Calculated properties

LAK run on tetragonal Al5GaAg in P4/mmm finished: computed bandgap = 0.00 eV